First-principles data

crystal & space group & theory & remark & top optical phonon [cm⁻¹] \\
\hline
Ba$_2$AuInO$_4$ & P4/mmm & r2SCAN & without LO-TO splitting & 661 \\
BaNi$_2$Sn$_2$O$_7$ & I4/mmm & r2SCAN+U & without LO-TO splitting & 732 \\